First-principles data

When the etch step *TiF + HF(g) → *TiF-F + H (on 1 O) (HF splitting its H-F bond; once the site has reacted with 1 HF) on TiO2 (rutile, P4₂/mnm, clean (110) surface) (1.15 nm² cell) is calculated with r²SCAN+rVV10 (remark: sensitive to the slab's thickness), the r(Ti–F) for the newly formed bond, product is 1.85 Å.